## Ga₄Hg₂In (C2/m, no. 12)
GGA-PBEsol results
average Hg-site bond length (10 nearest neighbors): 3.095 Å